Simulation summary

Within DFT-r2SCAN, an O atom (bonded to 3 Ga and 1 Zn; to 2 Ga and 1 Zn without the defect; 2.57 Å from the defect) at an O vacancy holding one H (charge +1; as H on metal; the missing O was bonded to 1 Ga and 2 Zn; nearest metals Zn at 1.9 Å, Zn at 2.1 Å, Ga at 2.1 Å, Zn at 2.8 Å and In at 3.3 Å) in amorphous form of InGaZnO₄ (remark: such values missed their lab check; a learned potential made the glass; includes a lasting rearrangement of the glass) is found to have a ¹⁷O quadrupolar coupling constant C_Q of 2.57 MHz and an EFG tensor asymmetry of 0.66.